Computed values

With transition-state theory on rev-vdW-DF2//r²SCAN+rVV10, we obtain for the reaction [C2H3O2]* + Ru(tmm)(CO)3 → [C2H3O2]Ru(tmm)(CO)2* + CO (Ru(tmm)(CO)3 = tricarbonyl(trimethylenemethane)ruthenium) at a full inhibitor layer of acetic acid (bound by AcOH + OH* → C2H3O2* + H2O; 3.4 per nm²) on amorphous SiO2 film surface with an areal OH density of 4.1/nm² (1.45 nm² cell, gas at 10 Pa) (remark: not checked against measurements; an unconfirmed saddle; one patch of a glass that a learned potential made; the slab has a lower form; with estimated vibrations) a log10 of the site-normalised net rate (s⁻¹) at 150 °C, parallel reactions not considered of -17.6, a log10 of the site-normalised net rate (s⁻¹) at 250 °C, parallel reactions not considered of -14.5 and a log10 of the site-normalised net rate (s⁻¹) at 350 °C, parallel reactions not considered of -12.5.